Simulation summary

[HSE06+BSE] ZrNa2SeO6 in R-3, rhombohedral, biaxial ε∥ = -2%, (0001) plane: lowest direct exciton binding energy = 0.540 eV, refractive index at λ = 589 nm from the Bethe–Salpeter equation = 2.021
[PET-OMat-S (machine-learned potential)] Al5Ti4Pt in P4/m, tetragonal (remark: without LO-TO splitting): maximum zone-center phonon frequency (no LO-TO splitting) = 353 cm^-1
[MS1] SnNi2Sb in P-6m2, hexagonal, biaxial ε∥ = +1.5%, (11-20) plane: mean density of states in a window of roughly ±0.2 eV centred on EF = 0.481 states/eV per atom, average band velocity magnitude at EF = 6.705 10⁵ m/s, strain energy = 4.384 meV per atom, average in-plane stress (tensile positive) = 2.661 GPa
[PBEsol] AuPt2CoGe2 in P-6m2: mean density of states in a window of roughly ±0.2 eV centred on EF = 0.643 states/eV per atom
[OFR2] Zr5Ge in P-62m, hexagonal: calculated bandgap energy = 0.00 eV
[HSE06] Ta3Ba4NaO12 in Im-3m, cubic, [110], [001] shear strain component = +4.5%: calculated Eg (direct) = 4.490 eV, strain energy = 7.401 meV per atom, shear stress = 3.725 GPa
[HSE06+D3(BJ)] LaNaCs2Br2Cl4 in P4/mmm, tetragonal, ordered P4/mmm structure with 33% unlike-atom pairs (remark: doubtful: it includes the strain energy of another functional's geometry): total-energy difference E − E(ordered I4/mmm) = 56.66 meV per atom
[r2SCAN] Sn2Co3Nb2 in R3m, rhombohedral (remark: doubtful: it includes the strain energy of another functional's geometry): formation energy from the elements = -0.17 eV atom⁻¹
[PBEsol] Cu6Pt in Fmmm, orthorhombic: mean atomic volume = 12.2 Å³ per atom
[SOGGA] Zr2PdLi3Al2 in P3m1: mean atomic volume = 16.4 Å³ per atom
[r2SCAN] AlHgCoRh in F-43m, cubic, lattice parameters set to RhCoZnAl values: mean density of states in a window of roughly ±0.2 eV centred on EF = 0.403 states/eV per atom, average band velocity magnitude at EF = 5.367 10⁵ m/s, electron spin polarization in an energy window around EF = -40.58 %, shear modulus (VRH average) = 72.11 GPa, isotropic Young's modulus in the Voigt–Reuss–Hill (VRH) scheme = 201.9 GPa, second-order elastic constant C11 = 385.4 GPa
[r2SCAN] Ni3MnFe in Cmcm, orthorhombic, at p = 10 GPa: longest Mn bond length in the first coordination shell = 2.643 Å, ΔV/V0 = -4.944 %
[EAM (force field)] PtCoFe2 in I4/mmm, tetragonal: mean atomic volume = 11.9 Å³ per atom
[PET-MAD-S 1.6 (machine-learned potential)] Al4Pt3IrTa4 in Amm2, orthorhombic, at p = 10 GPa: mean atomic volume = 15.1 Å³ per atom
[PBEsol] La3NbO7 in Pnma: static dielectric constant = 31.9
[GW (G0W0@PBE)] ordered GeS0.5Te0.5 in R3m, rhombohedral, biaxial ε∥ = +1.5%, (0001) plane: calculated bandgap energy = 0.26 eV
[AM05] SnBa2TeS6 in Pmn21, orthorhombic: harmonic mean of the directional hole effective masses = 0.992 m₀
[PBEsol] Au2NiCo3Mn2N in Fmm2, orthorhombic, biaxial ε∥ = -2.25%, (001) plane: calculated bandgap energy = 0.00 eV
[HSE06] AuLaS2 in Pnnm, orthorhombic: mean atomic volume = 25.7 Å³ per atom
[PBEsol] Al2MgCaO5 in Cm, monoclinic: formation energy from the elements = -2.99 eV atom⁻¹
[r2SCAN] Zn2Cr4CS in P-3m1, trigonal (remark: not the ground state; doubtful: it relaxed to a cell whose proportions differ from the given one's by over 8%): softest optical mode frequency at q = 0 (negative if unstable) = 73.59 cm^-1
[rev-vdW-DF2] ordered PtSe1.2Te0.8 in P-3m1, trigonal (remark: doubtful: it includes the strain energy of another functional's geometry): formation energy from the elements = -0.29 eV atom⁻¹
[PBEsol] RbKCu4Cl4I2 in Pm, +3% biaxial strain in the (100) plane (remark: doubtful): harmonic mean of the directional hole effective masses = 5.392 m₀
[MS2] Al2Au5Ca2 in P4/mmm, tetragonal, biaxial ε∥ = -0.5%, (100) plane (remark: doubtful): mean density of states in a window of roughly ±0.2 eV centred on EF = 0.420 states/eV per atom
[r2SCAN-L] YNa2SbTe4 in P2/m, monoclinic: mean atomic volume = 31.7 Å³ per atom
[HSE06] Cu2NiSn in P4/nmm, on the lattice of Ag2NiSn (remark: doubtful: it relaxed to a cell whose proportions differ from the given one's by over 8%): mean density of states in a window of roughly ±0.2 eV centred on EF = 0.305 states/eV per atom
[PBEsol] In2Cu2ZnS5 in P1, triclinic: mean atomic volume = 20.4 Å³ per atom
[PBEsol] A15 RuCr3: mean atomic volume = 12.0 Å³ per atom
[r2SCAN] NbCu in Pm-3m, cubic: mean atomic volume = 15.0 Å³ per atom
[SevenNet-l3i5 (machine-learned potential)] BaAsO3 in Fm-3m: mean atomic volume = 13.7 Å³ per atom
[HSE03] cubic perovskite rubidium calcium hydride, biaxial ε∥ = +2.4%, (001) plane: calculated bandgap energy = 4.20 eV
[r2SCAN] NaPuCO5 in P63/mmc, +3.6% biaxial strain in the (11-20) plane: mean atomic volume = 13.5 Å³ per atom